Computed values

| compound | symmetry | method | heat of formation [eV per atom] |
|---|---|---|---|
| MgTl2Bi | P4/mmm | r2SCAN meta-GGA | -0.03 |
| LiZnPS4 | I-4 | r2SCAN+rVV10 | -0.79 |
| BaSrHfZrO6 | P4mm | r2SCAN+rVV10 | -3.67 |
| orthorhombic perovskite NaPaO$_{3}$ | - | r2SCAN meta-GGA | -3.31 |